Ni4Au2Si7, (001) film, about 8 Å thick, with Pd for the outermost Ni | HSE | work function Φ 4.99 eV
BaPdSn3, (100) film, about 10 Å thick, with Pt for the outermost Pd | HSE | work function Φ 3.85 eV
Ti₃FeIr₂ (110) surface [P4/mmm, no. 123], t_film = 6.2 Å | GGA-PBEsol | work function Φ 4.44 eV
Sn2Se3 [P-3m1], sheet, 2 layers | HSE12s | work function Φ 5.06 eV
BaCuTeO₆ (11-20) surface [P312, no. 149], t_film = 10.3 Å | GGA-PBEsol | work function Φ 6.76 eV
BaAuAl₂Ge (100) surface [I4mm, no. 107], t_film = 13.3 Å | r²SCAN+SOC | work function Φ 3.45 eV
ScMoO₂ (11-20) surface [R-3m, no. 166], t_film = 9.1 Å | vdW-DF-cx (remark: doubtful: a missing or small moment may come from starting with too little spin, or none) | work function Φ 2.45 eV
Cu₈Al (110) surface [I4/mmm, no. 139], t_film = 10.8 Å | r²SCAN+D3(BJ)-ATM | work function Φ 4.47 eV
Y₂NBi, (100) surface slab, ca. 11 Å thick, in the ordered crystal's own setting, outermost Y sites occupied by La | r²SCAN | work function Φ 2.89 eV
RhCo (110) surface [I4₁/amd, no. 141], t_film = 9.0 Å | EV93 | work function Φ 3.86 eV
LaAu₃Al₃ (010) surface [Pmmn, no. 59], t_film = 10.6 Å | r²SCAN | work function Φ 4.17 eV
ScHfCu [P4/nmm], (100) surface, 7.8 Å film | GGA-PBEsol | work function Φ 3.54 eV